DFT results

crystal; symmetry; method; remark; highest phonon wavenumber at q = 0 (without LO–TO splitting) [1/cm]
ZrHfCu; P4/nmm, No. 129; SevenNet-l3i5 (machine-learned potential); without LO-TO splitting; 186
Pd2C; I4/mcm, No. 140; HSE06; "doubtful; without LO-TO splitting"; 262
YBO2Se; Cmc21; SG4; without LO-TO splitting; 1474
Sc4SnSe3; Cmmm, No. 65; HISS; without LO-TO splitting; 262